Computed values

crystal & space group & theory & result \\
\hline
PdK$_2$Se$_2$ & #36 & r2SCAN & volumetric mass density 4.069 g/cm³; average nearest-neighbor distance ⟨d$_{NN}$⟩ 2.818 angstrom; lattice constant a 3.782 angstrom; b-axis length 11.99 angstrom; lattice constant c 12.34 angstrom; ⟨d⟩ from the Se site to its 2 NNs 2.499 angstrom \\
Pb$_2$SnTeO$_4$Br$_2$ & #38 & r2SCAN+SOC & harmonic mean of the directional hole effective masses 1.130 m_e \\